compound, space group, case, functional, remark, result
ordered GaP₀.₆As₀.₄, Cm, "(010) slab, t_film = 3.9 Å", DFT (PBEsol), -, ionization potential 5.43 eV
CuAu-type NiPt, -, "point defect Na_Ni, 1 out of 16", r2SCAN meta-GGA, doubtful: it includes the strain energy of another functional's geometry, substitution energy 0.70 eV
Sr2ScSbO6, P21/c, "(010) surface, 5.7 Å film", WC, doubtful: it includes the strain energy of another functional's geometry, surface energy 1.33 J/m²
Ag₈Al, I4/mmm, "(001) slab, t_film = 6.1 Å", SG4, -, work function 4.26 eV
ordered Cd₀.₈Hg₀.₂Se, I4̄m2, -, mBEEF, doubtful: it includes the strain energy of another functional's geometry, formation energy -0.59 eV per atom
GeSiO4, P-421m, "(001) surface, 16.7 Å film", r2SCAN meta-GGA, -, ionization potential 6.63 eV
Ti2Cr2C3, R-3m, "(10-11) surface, 7.6 Å film", DFT (PBEsol), -, density of states within about 0.2 eV of the Fermi level 0.779 states/eV per atom; spin polarisation near the Fermi level 6.86 %; largest spin moment on one atom 0.839 μB
HgZn₂S₂Te, P3m1, "point defect S_Hg×, 24-atom host supercell", DFT (PBEsol), "doubtful: the moment doesn't fit the electron count, so bands are partly filled on this k-mesh", net spin moment of the cell 0.667 μB; largest spin moment on one atom 0.167 μB